{"formula": "bare Ru(0001) slab", "case": "reaction HfCl4 → HfCl3* + Cl* at a full inhibitor layer of (dimethylamino)dimethyl(octyl)silane (bound by SiMe2(nOct)(NMe2) → SiC12H28N* + ½ H2; 1.9 per nm²), less one molecule per cell,, 1.57 nm² supercell", "xc": "r2SCAN+rVV10", "remark": "the inhibitors move aside, over an unknown barrier; the reference layer relaxed to a lower form", "r‡(Hf–Cl) for the reacting atoms [Å]": 3.20, "r‡(Hf–Ru) for the reacting atoms [Å]": 2.97, "r‡(Cl–Ru) for the reacting atoms [Å]": 2.80}
{"formula": "bare Cu(111) slab", "case": "reaction HfCl4 → HfCl3* + Cl* at a full inhibitor layer of CF3C2H4SH (bound by CF3C2H4SH → C3H4SF3* + ½ H2; 6.1 per nm²), less one molecule per cell,, 1.48 nm² supercell", "xc": "r2SCAN+rVV10", "remark": "the inhibitors move aside, over an unknown barrier; the reference layer relaxed to a lower form", "r‡(Hf–Cl) for the reacting atoms [Å]": 3.58, "r‡(Cl–Cu) for the reacting atoms [Å]": 2.27}